An In atom (bonded to 6 O; 3.08 Å from the defect) at interstitial H (charge +1; as a hydroxyl; nearest metals Ga at 2.4 Å, Zn at 2.5 Å, Zn at 2.7 Å, Zn at 2.8 Å and Ga at 2.9 Å) in InGaZnO4 (amorphous) was studied in HSE06 on r2SCAN geometries (remark: such values missed their lab check, which had only other elements; a learned potential made the glass; includes a lasting rearrangement of the glass), where its nuclear quadrupole interaction constant C_Q(¹¹⁵In) equals -79 MHz.

Within r²SCAN, HfO2 (space group P21/c, #14) (baddeleyite, a < b < c, β = 100°, uniaxial tensile stress along [101]) is found to have a length of the most stretched Hf–O bond at 0% tensile strain of 2.239 Å, a length of the most stretched Hf–O bond at 1% tensile strain of 2.263 Å, a length of the most stretched Hf–O bond at 2.5% tensile strain of 2.303 Å, a length of the most stretched Hf–O bond at 3.8% tensile strain of 2.348 Å, a length of the most stretched Hf–O bond at 4.4% tensile strain of 2.372 Å and a length of the most stretched Hf–O bond at 5% tensile strain of 2.400 Å.